Formula  Symmetry  Case  Theory  Remark  Result
ZrNi3Ge2  P63/mmc  neutral vacant zirconium site (Va_Zr), 36-atom cell, from the pure elements  LDA  doubtful: it includes the strain energy of another functional's geometry  ΔE_f 3.8 eV
RbIrPoO6  P312  -  r2SCAN-L  -  maximum local spin moment 1.053 Bohr magnetons
LiUN2  I41/amd  (001) slab, 13.8 Å film  PBEsol+D3(BJ)  -  N(E) within ~0.2 eV of E_F 0.946 states/eV per atom; electron spin polarization in an energy window around E_F 96.66 %; maximum local spin moment 0.942 Bohr magnetons
SrNiTeO6  P312  (11-20) slab, 7.5 Å film  HSE06  doubtful: the cells may be in different spin or electronic states, so their differences needn't come from the stated change  surface energy σ 1.4 J/m²
Y2CoNi4Ge3  P-4m2  -  r2SCAN  -  N(E) within ~0.4 eV of E_F 0.606 states/eV per atom; electron spin polarization in an energy window around E_F -18.02 %; maximum local spin moment 1.982 Bohr magnetons
Y3UBi4  Pm-3m  -  PBEsol  -  N(E) within ~0.4 eV of E_F 1.047 states/eV per atom; electron spin polarization in an energy window around E_F 79.38 %; shear modulus (VRH average) 29.42 GPa; Young's modulus (Voigt–Reuss–Hill average) 76.01 GPa; maximum zone-centre phonon frequency ω_max of the modelled cell 152.6 1/cm; maximum local spin moment 2.372 Bohr magnetons
TaAs2  I4/mmm  (101) slab, 9.5 Å film  LDA (VWN)  -  computed VBM–CBM gap 0.0 eV
Be17Zr2  R-3m  -  v2-sregTM  -  N(E) within ~0.4 eV of E_F 0.162 states/eV per atom
Mg5LaAg4  P4/mmm  (110) slab, 9.3 Å film  r2SCAN+D3(BJ)+SOC  -  work function Φ 3.7 eV
MgSnN2  I-42d  (110) slab, 5.1 Å film  MS1  -  valence band maximum below the vacuum level 4.9 eV
Co2CuAl3  P4/mmm  (110) slab, 4.0 Å film  PBEsol  -  magnetic moment per atom 0.2 μ_B/atom
TaW2Mo  Immm  -  OFR2  doubtful: it includes the strain energy of another functional's geometry  formation enthalpy -0.1 eV atom⁻¹
YInSnBr6  P312  neutral Br vacancy, 27-atom cell  PBEsol  -  net spin magnetic moment per cell 1 Bohr magnetons; maximum local spin moment 0.274 Bohr magnetons
YGa3  Pm-3m  neutral vacant gallium site (Va_Ga), 32-atom cell  r2SCAN  doubtful  N(E) within ~0.4 eV of E_F 0.369 states/eV per atom
Li2CaI4  C2/m  (110) slab, 8.6 Å film  LAK  -  valence band maximum below the vacuum level 6.7 eV
ThNAt  P4/nmm  germanium-for-nitrogen substitution (Ge_N), 1 in 8  HSEsol  -  computed largest gap near E_F 1.484 eV; computed occupied-unoccupied gap 0.000 eV; net spin magnetic moment per cell 1 Bohr magnetons; maximum local spin moment 0.314 Bohr magnetons